* Rb3AgMg4Sb4 in I4mm: HISS (remark: doubtful: it includes the strain energy of another functional's geometry) enthalpy of mixing ΔH_mix from the P4/nmm end members RbMgSb and AgMgSb 20.51 meV/atom
* RbAgMg2Sb2 in P4mm: MS-B86bl (remark: doubtful: the cell and its end members may not have kept one structure) enthalpy of mixing ΔH_mix from the P4/nmm end members RbMgSb and AgMgSb 37.62 meV/atom